monoclinic HfO2 (space group P21/c), Zr on Hf's site next to a vacancy of O, on the O site with 4 Hf neighbours at a mean 2.20 Å, net spin 1 μB at charge +1 and 0 μB at charge 0, in a metastable form at charge +1 / DD-r2SCAN (remark: such values missed their lab check) / PL band width W(0 K) for electron capture by the +1 state 0.49 eV